Calculated properties

Crystal & Symmetry & Theory & Formation energy per atom [eV per atom] \\
\hline
FeCo$_{3}$Ga$_{2}$ & P4/mmm & DFT (r2SCAN) & -0.20 \\